DFT results

Q: What does r²SCANh give for CaSn(BO3)2 in No. 148?
A: The εs is 8.3.